reaction Ir(CH2CHCHCH2)(Cp)* → Ir(CH2CHCHCH2)* + (Cp)* on Ir(111) precovered with 5.6 CO per nm², A = 1.61 nm² / harmonic transition-state theory on optB88-vdW//rev-vdW-DF2 (remark: the same calculation in rev-vdW-DF2 missed its lab check on clean surfaces' barriers; the saddle is mainly another motion than the bond's breaking; may be too fast, as any rise to the separated fragments isn't counted) / log10 of the forward rate constant in s⁻¹ (200 °C) 0.7 / log10 of the forward rate constant in s⁻¹ (300 °C) 2.6 / log10 of the forward rate constant in s⁻¹ (400 °C) 3.9